First-principles data

| Formula | Symmetry | Functional | Result |
|---|---|---|---|
| PtGa2Te4 | P-3m1 | HSE06 | calculated band gap 0.9 eV |
| Ba3CuCoVO8 | Cm | r2SCAN+U | volume 15 Å³/atom |